1. bare Cu(100) substrate, ordered monolayer of the phosphonic acid C12H11O3P (R-PO(OH)2 → RPO3H* + ½ H2, R = biphenyl-4-yl), grafting density 5.26 molecules/nm², 2 per simulation cell: r2SCAN+rVV10 on rev-vdW-DF2 geometries (remark: not checked against measurements) WF of the uncoated surface 4.66 eV